Computed values

formula  space group  system  theory  remark  result
amorphous indium gallium oxide with an atomic In:Ga ratio of 1:1  -  In atom (bonded to 6 O; 3.74 Å from the defect) at an O vacancy holding two H (charge 0; as two H on metals; the missing O was bonded to 1 In and 2 Ga; nearest metals Ga at 1.9 Å, Ga at 2.0 Å, In at 2.2 Å, In at 3.2 Å and Ga at 3.2 Å)  HSE06 on r²SCAN geometries  such values missed their lab check, which had only other elements; a learned potential made the glass  quadrupole coupling C_Q of ¹¹⁵In -175 MHz
HfO2 in the monoclinic P21/c phase  -  stress-free  r²SCAN+rVV10  -  monoclinic angle 99.3 degrees; volume per cation site 34.25 Å³
a 5-layer stack of WS2 in AbA CaC AcA BaB AbA stacking  -  sites lettered from the bottom, anions in capitals  rev-vdW-DF2 with spin-orbit coupling  not checked against measurements  valence band maximum relative to the vacuum above (at Γ) -5.307 eV; share of the valence band maximum on layer 1 from the bottom 11 %; share of the valence band maximum on layer 2 from the bottom 36 %; share of the valence band maximum on layer 3 from the bottom 36 %; share of the valence band maximum on layer 4 from the bottom 15 %; share of the valence band maximum on layer 5 from the bottom 2 %
clean (100) face of TiN versus amorphous Si3N4 carrying 4.3 NH2 and 4.3 NH groups per square nanometer  -  initial uptake of tricarbonyl(trimethylenemethane)ruthenium after the inhibitor pyridine (100 Pa; a full layer wherever it stays), precursor at 10 Pa  transition-state theory on optB88-vdW//r²SCAN+rVV10 (no better than guessing on published processes)  r2SCAN+rVV10 missed its lab check on sticking probabilities; first steps on ideal surfaces, not a film's selectivity; one patch of a glass that a learned potential made; the limits are for a further step that takes 1 s or no time; the slab has a lower form; this approach missed its lab check on selectivity; uptake on TiN(100) is rough  lower limit of log10 of the uptake rate on TiN(100) over that on Si3N4 (150 °C) -20.7; lower limit of log10 of the uptake rate on TiN(100) over that on Si3N4 (250 °C) -19.3; lower limit of log10 of the uptake rate on TiN(100) over that on Si3N4 (350 °C) -18.3; upper limit of log10 of the uptake rate on TiN(100) over that on Si3N4 (150 °C) -8.9; upper limit of log10 of the uptake rate on TiN(100) over that on Si3N4 (250 °C) -6.2; upper limit of log10 of the uptake rate on TiN(100) over that on Si3N4 (350 °C) -5.5
bare copper(111)  -  reaction HfCl4 → HfCl3* + Cl* at a full inhibitor layer of 2,2,6,6-tetramethyl-3,5-heptanedione (enol) (bound by Hthd → C11H19O2* + ½ H2; 1.3 per nm²), less one molecule per cell,, 1.48 nm² cell, gas at 10 Pa  transition-state theory on r²SCAN+rVV10  not checked against measurements; with estimated vibrations  Arrhenius activation energy of the reaction from the adsorbed state (250 °C) 0.17 eV; log10 of the prefactor of the reaction from the adsorbed state in s⁻¹ (250 °C) 13.1; log10 of the rate constant of the reaction from the adsorbed state in s⁻¹ (250 °C) 11.4; log10 of the reverse rate constant in s⁻¹ (250 °C) 11.2; log10 of the forward rate per site in s⁻¹, ignoring the reverse reaction (250 °C) 4.1
gas-phase dissociative electron attachment e⁻ + InMe2(NCO) → InMe(NCO)⁻ + CH3  -  -  CCSD(T)//ωB97X-D3(BJ)  not checked against measurements  thermochemical threshold energy at 0 K 0.37 eV
TiAlN2  I41/amd  Mo substituting for Al, an ordered alloy  RPBE on r²SCAN geometries  not checked against measurements  solution energy (against bulk Mo and bulk Al) 0.97 eV
In2S3 (monolayer, structure type α-In2Se3)  -  at -4% biaxial strain, relaxed from a polar start, fourfold metal below and sixfold above  r2SCAN meta-GGA  not checked against measurements; another form is lower than the polar one  lattice constant 3.733 Å; thickness between its outer atomic planes 6.55 Å; height of the middle anion above the metals' mean 0.353 Å; out-of-plane 2D polarization (positive upward) -14.88 pC/m; electrostatic potential step (vacuum above minus below) -1.681 V; mean in-plane 2D stress (positive if tensile) -5.54 N/m
a-InGaZnO (In:Ga:Zn = 4:2:3)  -  Zn atom (neighbours O at 1.94, 2.02, 2.03, 2.15 and 2.31 Å; nearest metal In at 2.94 Å; 2.32 Å from the defect) at interstitial H (charge +1; as a hydroxyl; nearest metals Zn at 2.3 Å, In at 2.4 Å, Ga at 2.5 Å, Zn at 2.7 Å and In at 3.0 Å)  r2SCAN meta-GGA  such values missed their lab check; a learned potential made the glass; includes a lasting rearrangement of the glass; the sign means little, as η is near 1  quadrupole coupling C_Q of ⁶⁷Zn 18.3 MHz; field-gradient asymmetry η 0.97
gaseous SnMe3(CF3)  -  name: trimethyl(trifluoromethyl)tin  binary-encounter-Bethe (BEB) theory on Hartree-Fock orbitals with an ωB97M-V threshold  not checked against measurements  total electron-impact ionization cross section at 100 eV 16.0 Å²; total electron-impact ionization cross section at 200 eV 13.2 Å²; total electron-impact ionization cross section at 500 eV 8.06 Å²; total electron-impact ionization cross section at 1000 eV 4.96 Å²
ReGa3  P42/mnm  r2SCAN structure  PBEsol + Boltzmann transport with a constant mean free path  not checked against measurements  transverse orbital magnetoresistance Δρ/ρ (averaged over three axes, with field times mean free path at 100 T nm) 2.4 %; transverse orbital magnetoresistance Δρ/ρ (averaged over three axes, with field times mean free path at 1000 T nm) 60 %; longitudinal orbital magnetoresistance Δρ/ρ (averaged over three axes, with field times mean free path at 100 T nm) 1.2 %; longitudinal orbital magnetoresistance Δρ/ρ (averaged over three axes, with field times mean free path at 1000 T nm) 20 %
TiN(111) surface with 1 ML of F at the lattice positions of the next N layer  -  reaction F* + HfCl4 → Cl* + HfFCl3, 0.93 nm² cell  optB88-vdW//r²SCAN+rVV10  r2SCAN+rVV10 missed its lab check on barriers  activation barrier (from the adsorbed state) 1.12 eV; transition-state energy (relative to the separated reactants) 0.60 eV